| Compound | Case | Theory | Remark | Result |
|---|---|---|---|---|
| SiMe3(NHSiMe3) adsorbed on AlN(0001), with NH2 on three in four of the top Al atoms and NH3 on the rest | undissociated, 1.00 molecules/nm² | HSE06-D3//r2SCAN+rVV10 | not checked against measurements; the slab has an unscreened polarization field | E_ads (negative for stable adsorption) -0.70 eV |
| CH2C(OH)CHCO on Ni(111) | - | RPBE//rev-vdW-DF2 | the same calculation in rev-vdW-DF2 missed its lab check | adsorption energy (negative values indicate binding) -0.75 eV; formation energy referenced to gas-phase CH4, H2O and H2 6.76 eV |
| EtCOOH adsorbed on amorphous SiO2 with 4.1 OH per nm² | undissociated, 0.69 molecules/nm² | r2SCAN+rVV10 | this method missed its lab check; one small patch, and a learned potential made the glass; the surface is metastable, as it has a lower form | E_ads (negative for stable adsorption) -1.18 eV |
| SiHCl3 adsorbed on Mo(110) | - | RPBE//rev-vdW-DF2 | the same calculation in rev-vdW-DF2 missed its lab check; some starts fell apart, so it may be short-lived | adsorption energy (negative values indicate binding) 0.56 eV; formation energy referenced to gas-phase HCl, SiH4 and H2 -1.58 eV |
| Ru(EtCp)2 adsorbed on bare Ru(0001) | coverage 0.99 per nm², intact | rev-vdW-DF2 | the same calculation in r2SCAN+rVV10 missed its lab check; at best metastable, as a reacted form is lower in r2SCAN+rVV10 | E_ads (negative for stable adsorption) -1.36 eV |
| CH3C(O)NCH2 on Cu(111) | - | r2SCAN+rVV10//rev-vdW-DF2 | the same calculation in rev-vdW-DF2 missed its lab check | adsorption energy (negative values indicate binding) -1.80 eV; reaction energy of formation from gaseous CH4, NH3, H2O and H2 3.78 eV |
| AlCl on Co(0001) | - | r2SCAN+rVV10//rev-vdW-DF2 | the same calculation in rev-vdW-DF2 missed its lab check | adsorption energy (negative values indicate binding) -3.07 eV; formation energy (reference species: Al(s), HCl(g), H2(g)) -2.30 eV |
| Ti(OMe)4 adsorbed on bare RuAl(110) | undissociated, 1.00 molecules/nm² | vdW-DF2 | the same calculation in r2SCAN+rVV10 missed its lab check; counts from the monomer, though the vapour can be largely dimers | E_ads (negative for stable adsorption) -1.63 eV |